Calculated properties

Y3AlBr3 (space group Pm-3m) by r2SCAN+rVV10 → volumetric mass density 4.52 g/cm3, ΔE vs. competing phases 43 meV atom⁻¹, atomization energy per atom 4.39 eV/atom, DOS at the Fermi level 0.18 per eV per atom
monoclinic LiICl4 (lithium tetrachloroiodate) (space group C2/c, no. 15) by r2SCAN+D4 → frequency of the lowest-lying optical mode -71 1/cm, maximum zone-center phonon frequency with LO-TO splitting 388 1/cm
cubic HgRhY2 (space group Fm-3m, no. 225) by PBEsol → average volume per atom 21.9 Å3/atom
orthorhombic C2O2Tl (space group Fmmm, no. 69) by r2SCAN+rVV10 → volumetric mass density 5.25 g/cm3, ΔE vs. competing phases 315 meV atom⁻¹, atomization energy per atom 5.33 eV/atom
orthorhombic GeLu2Se4 (space group Imma, no. 74) by a learned potential, on a structure that the potential relaxed and DFT didn't → volume of the MLFF-optimized structure without DFT optimization 25.26 Å3/atom, E_f (MLIP energy and geometry, not DFT-relaxed) -1.517 eV/atom, ΔE_MLIP vs. competing phases (MLIP-relaxed, not DFT-relaxed) 78 meV atom⁻¹
HfTaB2P (space group P3m1) by r²SCAN → E_f -1.00 eV/atom
NaPF6 (space group P312) by r²SCAN → volumetric mass density 2.82 g/cm3, atomization energy per atom 4.17 eV/atom; vs expt.: NaPF6 (Fm-3m): density 2.369 g/cm³ (298 K)
inverse perovskite Dy3InN by r²SCAN → volumetric mass density 9.30 g/cm3, DOS at the Fermi level 0.37 per eV per atom